H6SeSBr2 (R3m) was studied in r2SCAN+D3(BJ) (remark: doubtful: it relaxed to a cell whose proportions differ from the given one's by over 8%), where its average electron effective mass equals 0.54 m0.

ordered SrCd0.5Zn0.5OSe (P3m1) (on the lattice of Sr2CdZnO2S2) was studied in r2SCAN, where its average electron effective mass equals 0.23 m0.